Calculated properties

1. substitutional Ag impurity at a lattice site 4.4 Å beneath the (110) surface of W: BEEF-vdW on rescaled rev-vdW-DF2 geometries (remark: the same calculation in rev-vdW-DF2 missed its lab check on pure metals) substitution energy (Ag taken from solid Ag, W returned to solid W) 2.60 eV
2. single Nb-for-Sc substitution 4.9 Å under the mixed Al–Sc termination of Al3Sc(111): rev-vdW-DF2 (remark: this method missed its lab check on pure metals) substitution energy (Nb taken from solid Nb, Sc returned to solid Sc) 0.60 eV
3. substitutional platinum impurity on a host site 2.3 Å below the stepped (10-15) face of ruthenium: r2SCAN+rVV10 on rescaled rev-vdW-DF2 geometries (remark: the same calculation in rev-vdW-DF2 missed its lab check on pure metals) substitution energy (Pt taken from solid Pt, Ru returned to solid Ru) 0.21 eV, segregation energy (from the like site 3.9 Å deep, negative if this site is favored) 0.24 eV
4. amorphous Ta4N with one Ta atom replaced by Ti, site-averaged: RPBE on r2SCAN geometries (remark: not checked against measurements; a learned potential made the glass) substitution energy (against bulk Ti and bulk Ta) -0.52 eV
5. Pt in place of one Ir atom 2.2 Å below the stepped Ir(211) surface: BEEF-vdW on rescaled rev-vdW-DF2 geometries (remark: the same calculation in rev-vdW-DF2 missed its lab check on pure metals) substitution energy (Pt taken from solid Pt, Ir returned to solid Ir) 0.22 eV, segregation energy (from the like site 4.6 Å deep, negative if this site is favored) -0.07 eV
6. N_Ni defect 1.7 Å beneath the Ni/Si-terminated (111) surface of NiSi, b < a < c setting, N relaxes off-site: r2SCAN+rVV10 on rescaled rev-vdW-DF2 geometries (remark: the same calculation in rev-vdW-DF2 missed its lab check on pure metals) substitution energy (N taken from gaseous NH3 minus 3/2 H2, Ni returned to ferromagnetic solid Ni) 1.35 eV, segregation energy (from the like site 4.0 Å deep, negative if this site is favored) -1.11 eV
7. chlorine replacing one titanium atom 4.6 Å below the C54 TiSi2(131) surface terminated by silicon and titanium, cell edges a₀ < b₀ < c₀, Cl sits off the site in the optimized structure: RPBE on rescaled rev-vdW-DF2 geometries (remark: the same calculation in rev-vdW-DF2 missed its lab check on pure metals; a host atom moved far off its site; metastable, as a structure with a displaced host atom lies lower) substitution energy (Cl taken from gaseous HCl minus ½ H2, Ti returned to solid Ti) 5.54 eV
8. one Pt atom filling a single W vacancy 1.2 Å beneath the Si-terminated (112) facet of tetragonal-phase WSi2: BEEF-vdW on rescaled rev-vdW-DF2 geometries (remark: the same calculation in rev-vdW-DF2 missed its lab check on pure metals) substitution energy (Pt taken from solid Pt, W returned to solid W) 0.04 eV, segregation energy (from the like site 5.1 Å deep, negative if this site is favored) -1.05 eV
9. Ni in place of one Si atom in the top plane of the Si-terminated NiSi2(111) surface, Ni relaxes off the site: RPBE on rescaled rev-vdW-DF2 geometries (remark: the same calculation in rev-vdW-DF2 missed its lab check on pure metals) substitution energy (Ni taken from ferromagnetic solid Ni, Si returned to solid Si) 0.45 eV, segregation energy (from the like site 4.6 Å deep, negative if this site is favored) 0.86 eV
10. Al-terminated RuAl(100) with one Ru atom 4.3 Å below the surface replaced by H, H sits at the side of the vacancy, whose formation is included: BEEF-vdW on rescaled rev-vdW-DF2 geometries (remark: the same calculation in rev-vdW-DF2 missed its lab check on pure metals) substitution energy (H taken from gaseous ½ H2, Ru returned to solid Ru) 1.72 eV
11. one O atom filling a single Cu vacancy 3.5 Å beneath the Al-terminated (001) facet of CuAl2 (θ), O displaced from the lattice site after relaxation: rev-vdW-DF2 (remark: this method missed its lab check on pure metals; metastable, as the impurity lies lower away from the site) substitution energy (O taken from gaseous H2O minus H2, Cu returned to solid Cu) 0.12 eV
12. Ta_Si in NbSi2(10-12) (Si termination, depth 0.4 Å): r2SCAN+rVV10 on rescaled rev-vdW-DF2 geometries (remark: the same calculation in rev-vdW-DF2 missed its lab check on pure metals) substitution energy (Ta taken from solid Ta, Si returned to solid Si) 2.02 eV, segregation energy (from the like site 4.1 Å deep, negative if this site is favored) 0.19 eV
13. substitutional Cu impurity at a lattice site 1.8 Å beneath the (100) surface of Rh: r2SCAN+rVV10 on rescaled rev-vdW-DF2 geometries (remark: the same calculation in rev-vdW-DF2 missed its lab check on pure metals) substitution energy (Cu taken from solid Cu, Rh returned to solid Rh) 0.31 eV, segregation energy (from the like site 3.7 Å deep, negative if this site is favored) -0.08 eV
14. substitutional Sn impurity at a lattice site 2.2 Å beneath the (110) surface of Nb: RPBE on rescaled rev-vdW-DF2 geometries (remark: the same calculation in rev-vdW-DF2 missed its lab check on pure metals) substitution energy (Sn taken from solid α-Sn, Nb returned to solid Nb) -0.07 eV, segregation energy (from the like site 4.6 Å deep, negative if this site is favored) 0.49 eV
15. single Br-for-Ni substitution 2.1 Å under the mixed Al–Ni termination of NiAl(110): RPBE on rescaled rev-vdW-DF2 geometries (remark: the same calculation in rev-vdW-DF2 missed its lab check on pure metals; metastable, as a structure with a displaced host atom lies over 1 eV lower) substitution energy (Br taken from gaseous HBr minus ½ H2, Ni returned to ferromagnetic solid Ni) 4.54 eV, segregation energy (from the like site 4.2 Å deep, negative if this site is favored) -0.73 eV
16. substitutional In at a top-layer Al site of the Al/Rh-terminated RhAl(110) surface: BEEF-vdW on rescaled rev-vdW-DF2 geometries (remark: the same calculation in rev-vdW-DF2 missed its lab check on pure metals) substitution energy (In taken from gaseous InH3 minus 3/2 H2, Al returned to solid Al) -1.69 eV, segregation energy (from the like site 4.3 Å deep, negative if this site is favored) -1.68 eV
17. substitutional Si impurity at a lattice site 4.6 Å beneath the (100) surface of Mo: rev-vdW-DF2 (remark: this method missed its lab check on pure metals) substitution energy (Si taken from solid Si, Mo returned to solid Mo) -0.06 eV
18. one O atom filling a single Mo vacancy 1.1 Å beneath the Si-terminated (112) facet of tetragonal-phase MoSi2, O displaced from the lattice site after relaxation: BEEF-vdW on rescaled rev-vdW-DF2 geometries (remark: the same calculation in rev-vdW-DF2 missed its lab check on pure metals; metastable, as the impurity lies over 1 eV lower away from the site) substitution energy (O taken from gaseous H2O minus H2, Mo returned to solid Mo) 2.94 eV, segregation energy (from the like site 5.0 Å deep, negative if this site is favored) -1.13 eV
19. substitutional Ta impurity at a lattice site 1.2 Å beneath the (110) surface of Cu: RPBE on rescaled rev-vdW-DF2 geometries (remark: the same calculation in rev-vdW-DF2 missed its lab check on pure metals) substitution energy (Ta taken from solid Ta, Cu returned to solid Cu) 1.14 eV, segregation energy (from the like site 3.7 Å deep, negative if this site is favored) -0.05 eV
20. substitutional Cu on the Ni site 4.4 Å below the Ni-terminated δ-Ni2Si(100) surface, axes chosen so that b < a < c: BEEF-vdW on rescaled rev-vdW-DF2 geometries (remark: the same calculation in rev-vdW-DF2 missed its lab check on pure metals; the clean slab may be magnetic) substitution energy (Cu taken from solid Cu, Ni returned to ferromagnetic solid Ni) 0.74 eV
21. Ni in place of one Si atom 4.5 Å below the Si-terminated IrSi(011) surface, axes b < a < c: BEEF-vdW on rescaled rev-vdW-DF2 geometries (remark: the same calculation in rev-vdW-DF2 missed its lab check on pure metals) substitution energy (Ni taken from ferromagnetic solid Ni, Si returned to solid Si) 2.63 eV
22. N in place of one Si atom 5.0 Å below the Si/Ti-terminated TiSi(210) surface, axes b < c < a: rev-vdW-DF2 (remark: this method missed its lab check on pure metals) substitution energy (N taken from gaseous NH3 minus 3/2 H2, Si returned to solid Si) 1.20 eV
23. Si occupying a single Ta vacancy 0.8 Å below the TaSi2(10-12) surface with Si termination, Si displaced from the lattice site after relaxation: r2SCAN+rVV10 on rescaled rev-vdW-DF2 geometries (remark: the same calculation in rev-vdW-DF2 missed its lab check on pure metals) substitution energy (Si taken from solid Si, Ta returned to solid Ta) 2.72 eV, segregation energy (from the like site 4.2 Å deep, negative if this site is favored) -1.66 eV
24. Si-terminated Mo3Si(110) with one Mo atom 1.5 Å below the surface replaced by Sn, Sn displaced from the lattice site after relaxation: r2SCAN+rVV10 on rescaled rev-vdW-DF2 geometries (remark: the same calculation in rev-vdW-DF2 missed its lab check on pure metals) substitution energy (Sn taken from solid α-Sn, Mo returned to solid Mo) 1.29 eV, segregation energy (from the like site 4.1 Å deep, negative if this site is favored) -1.66 eV